DFT results

Calculations on orthorhombic ScLiHfSe₄ [Imma] with HSE06 hybrid DFT yield a lattice parameter a of 7.766 angstrom, a unit-cell edge length b of 7.861 angstrom, a c of 11.07 angstrom, a D_calc of 5.368 g/cm³, a mean nearest-neighbour distance of 2.564 angstrom and an average bond length from Li to its 4 closest atoms of 2.525 angstrom.
With r²SCAN+D3(BJ), we obtain for As substituting for S (site 3 of 5) in Mo4S5Se2Te [P3m1] (1 in 15) a lattice parameter a of 3.258 angstrom, a c of 25.14 angstrom, a ⟨d⟩ from the doped site to its 3 NNs of 2.538 angstrom and a lattice volume change on a per-atom basis of -0.316 %.